Simulation summary

compound & case & functional & remark & result \\
\hline
InGaZnO4 (amorphous, quench rate = 270 K/ps) & O atom (bonded to 2 In and 1 Ga; 3.37 Å from the defect) at interstitial H (charge -1; as a hydroxyl; nearest metals Ga at 2.3 Å, Ga at 2.6 Å, In at 2.9 Å, Ga at 2.9 Å and Zn at 3.0 Å) & r2SCAN & not checked against measurements; a learned potential made the glass; metals trap two of the electrons, and in HSE06 such forms are almost never as stable as charge +1; includes a lasting rearrangement of the glass; without the cell's charged background, about 0.2 eV higher per unit of positive charge; with the core hole its sign may differ & O 1s binding energy shift without final-state effects, relative to the O average in the defect-free film 0.25 eV; initial-state contribution to the O 1s binding energy shift, referenced to the same atom with no defect present -0.01 eV \\
low-density SiO2 glass & reaction Si-O + H2O → Si-OH + H-O of one molecule with one Si-O bond, at one 1.63 Å bond picked as typical, with the attacked Si bonded to 4 O, and the leaving O to 2 Si at an angle of 127° to the bond, at the transition state & r2SCAN+rVV10 & the glass is a bond-switching model & wavenumber of the imaginary mode with the remaining glass immobilised 228 cm^-1; separation between the Si under attack and the departing O 1.89 angstrom; d(Si–O) between the attacked atom and the O from the molecule 1.78 angstrom; distance between the attacking molecule's oxygen and the transferring hydrogen 1.37 angstrom; distance of the transferred hydrogen atom from the leaving oxygen atom 1.08 angstrom \\